Calculated properties

compound, space group, case, method, remark, result
Ba2Au intermetallic, I4/mmm, "neutral v_Au defect, calculated in a cell of 27 atoms", r2SCAN, -, average outward displacement of the defect's nearest neighbors 0.043 Å; largest atomic shift in the host crystal 0.043 Å
Sr2ZnGeN, P-1, "neutral v_Zn defect, 30-atom supercell, referenced to the pure elements", HSE06, doubtful: it includes the strain energy of another functional's geometry, formation enthalpy -0.64 eV